First-principles data

Task: estimate the B3LYP-D4/C-PCM result for the second transition state in the aqueous cleavage of the Si-O bond of Si(C3H7)(OH)2-OSiH3 (a cluster model of a low-k film or a silane's monolayer) by water (3 further explicit waters, in pure water, associative path; at this point: Si-O breaks and 2 H transfers).
Answer: interatomic distance r(Si-O) for the bond to the departing group 1.843 Å and magnitude of the imaginary vibrational frequency 469 cm-1

Q: What does LDA give for a perovskite cell of 4 SrTiO<sub>3</sub> units with 3 of its strontium atoms replaced by barium (lowest arrangement found, (110) film at +2% biaxial strain, space group Pm, pseudocubic axes a ≤ b) (remark: the same calculation in PBEsol on the r2SCAN+rVV10 structure missed its lab check; for one orientation of the dopants)?
A: The ε<sub>∞</sub> along a is 6.10, the optical dielectric constant along the b axis is 6.10 and the clamped-ion dielectric constant in the c direction is 5.80.